Calculated properties

hexagonal Ta3Ga2N2 (P-6m2) was studied in DFT-r2SCAN, where its bulk modulus B_0 equals 220 GPa.

tetragonal Ti2HSe (P4/nmm) was studied in r2SCAN+rVV10, where its bulk modulus B_0 equals 70 GPa.

trigonal Sc3HfC2 (P-3m1) was studied in DFT-r2SCAN, where its bulk modulus B_0 equals 93 GPa.

orthorhombic Mg3SeS2 (Immm) was studied in r2SCAN+rVV10, where its bulk modulus B_0 equals 76 GPa.

tetragonal Sr6In2NF (I4/mmm) was studied in DFT-r2SCAN, where its bulk modulus B_0 equals 34 GPa.

Ca2AsI (R-3m) was studied in DFT-r2SCAN, where its bulk modulus B_0 equals 34 GPa.

marcasite-type iron diselenide was studied in r2SCAN+rVV10, where its bulk modulus B_0 equals 130 GPa. Measurements on it find a bulk modulus of 121.6 GPa (marcasite type (ferroselite), single crystal, 298 K, second-order Birch-Murnaghan fit to 46 GPa, X-ray diffraction under pressure).

tetragonal NbRh (P4/mmm) was studied in DFT-r2SCAN, where its bulk modulus B_0 equals 237 GPa.

Within DFT-r2SCAN, tetragonal Cs2Ba4CuZn4Ge5Si24 (I-4) is found to have a bulk modulus B_0 of 71 GPa.

triclinic Ba8Sr8Ca7GdMo8O47N (P1) was studied in DFT-r2SCAN, where its bulk modulus B_0 equals 121 GPa.

Within DFT-r2SCAN, monoclinic Ag2AlTe3 (Cc) is found to have a bulk modulus B_0 of 46 GPa.

hexagonal Zr8B6N4Te (P-6m2) was studied in DFT-r2SCAN, where its bulk modulus B_0 equals 223 GPa.